Au1 Br2 I2 Rb1 [P21/c] | r2SCAN+rVV10 | crystal density: 5.40 g/cm3 | energy relative to the most stable decomposition products: -8 meV per atom | crystal binding energy relative to isolated atoms: 2.51 eV per atom
B4 Mg1 O7 [R-3] | r2SCAN+rVV10 | crystal density: 2.77 g/cm3 | energy relative to the most stable decomposition products: 26 meV per atom | crystal binding energy relative to isolated atoms: 6.61 eV per atom
Al2 Ge2 Y1 [P-3m1] | DFT (r2SCAN) | crystal density: 4.63 g/cm3 | energy relative to the most stable decomposition products: -22 meV per atom | crystal binding energy relative to isolated atoms: 4.30 eV per atom | total DOS at the Fermi energy: 0.29 per eV per atom
Br1 O1 Tl3 [Pm-3m] | r2SCAN+rVV10 | crystal density: 8.45 g/cm3 | energy relative to the most stable decomposition products: 278 meV per atom | crystal binding energy relative to isolated atoms: 2.79 eV per atom | total DOS at the Fermi energy: 0.32 per eV per atom
Ac1 O3 Sc1 [R3m] | r2SCAN+rVV10 | crystal density: 6.61 g/cm3 | energy relative to the most stable decomposition products: 255 meV per atom | crystal binding energy relative to isolated atoms: 6.96 eV per atom
K1 Na2 Nb2 O4 [R-3m] | DFT-PBEsol | crystal density: 4.70 g/cm3 | total DOS at the Fermi energy: 0.04 per eV per atom
Ga12 Pd1 U4 [Im-3m] | DFT (r2SCAN) | crystal density: 9.84 g/cm3 | energy relative to the most stable decomposition products: -48 meV per atom | crystal binding energy relative to isolated atoms: 4.01 eV per atom | total DOS at the Fermi energy: 0.34 per eV per atom
CaPtN [Pmmm] | r2SCAN+rVV10 | crystal density: 8.32 g/cm3 | energy relative to the most stable decomposition products: 18 meV per atom | crystal binding energy relative to isolated atoms: 5.22 eV per atom | total DOS at the Fermi energy: 0.30 per eV per atom
Bi1 Pr1 [Fm-3m] | r2SCAN+rVV10 | crystal density: 8.36 g/cm3 | energy relative to the most stable decomposition products: -240 meV per atom | total DOS at the Fermi energy: 0.12 per eV per atom
Ba1 Br1 I1 [P4/nmm] | DFT (r2SCAN) | crystal density: 4.88 g/cm3 | energy relative to the most stable decomposition products: 30 meV per atom | crystal binding energy relative to isolated atoms: 3.87 eV per atom [measured: Ba1 Br1 I1 (Pnma): density 5.2 g/cm³ (single crystal, Eu-doped)]
Au5 K1 P2 [R3m] | DFT (r2SCAN) | crystal density: 7.82 g/cm3 | energy relative to the most stable decomposition products: 181 meV per atom | crystal binding energy relative to isolated atoms: 3.17 eV per atom | total DOS at the Fermi energy: 0.09 per eV per atom
cubic SrF2 | DFT (r2SCAN) | crystal density: 4.30 g/cm3 | energy relative to the most stable decomposition products: -872 meV per atom | crystal binding energy relative to isolated atoms: 5.42 eV per atom [measured: density 4.24 g/cm³ (293 K), cohesive energy 367.1 kcal/mol]
Cs2 Na4 O6 W1 [P-3m1] | DFT (r2SCAN) | crystal density: 5.06 g/cm3 | energy relative to the most stable decomposition products: 49 meV per atom | crystal binding energy relative to isolated atoms: 4.26 eV per atom
MgGaSbSe [Pmn21] | DFT-PBE | crystal density: 4.25 g/cm3 | energy relative to the most stable decomposition products: 87 meV per atom | crystal binding energy relative to isolated atoms: 2.99 eV per atom
Al2 Ba1 I6 Te1 [P1] | r2SCAN+rVV10 | crystal density: 4.35 g/cm3 | crystal binding energy relative to isolated atoms: 3.20 eV per atom
cubic K3Sb [Fm-3m] | r2SCAN+rVV10 | crystal density: 2.70 g/cm3 | energy relative to the most stable decomposition products: -65 meV per atom | crystal binding energy relative to isolated atoms: 1.94 eV per atom [measured: density 2.59 g/cm³ (cubic, X-ray density)]
YAH (YAlO3) | DFT (r2SCAN) | crystal density: 4.63 g/cm3 | energy relative to the most stable decomposition products: 113 meV per atom | crystal binding energy relative to isolated atoms: 6.77 eV per atom [measured: YAlO3 (orthorhombic, Pnma): density 5.35 g/cm³ (single crystal, undoped)]
Na4Be4AsP3 [P-6m2] | DFT (r2SCAN) | crystal density: 2.35 g/cm3 | energy relative to the most stable decomposition products: 6 meV per atom | crystal binding energy relative to isolated atoms: 3.28 eV per atom
Ga7Sb5Se2I2 [Imm2] | r2SCAN+rVV10 | crystal density: 5.21 g/cm3 | energy relative to the most stable decomposition products: 26 meV per atom | crystal binding energy relative to isolated atoms: 3.06 eV per atom
SrCaPd2H4 [Pmma] | DFT (r2SCAN) | crystal density: 5.48 g/cm3 | energy relative to the most stable decomposition products: 48 meV per atom | crystal binding energy relative to isolated atoms: 3.25 eV per atom | total DOS at the Fermi energy: 0.22 per eV per atom
RbIn4Br5 [P4/mmm] | DFT (r2SCAN) | crystal density: 4.89 g/cm3 | energy relative to the most stable decomposition products: 59 meV per atom | crystal binding energy relative to isolated atoms: 2.66 eV per atom
H1 Mo1 O5 Tl1 Zn1 [Pna21] | r2SCAN+rVV10 | crystal density: 5.76 g/cm3 | energy relative to the most stable decomposition products: 46 meV per atom | crystal binding energy relative to isolated atoms: 4.61 eV per atom
Li5Nb5W3O24 [R3] | DFT (r2SCAN) | crystal density: 5.66 g/cm3 | energy relative to the most stable decomposition products: 11 meV per atom | crystal binding energy relative to isolated atoms: 6.21 eV per atom
Br5 Cl1 Sc2 [Cm] | r2SCAN+D4 | crystal density: 3.60 g/cm3 | energy relative to the most stable decomposition products: 3 meV per atom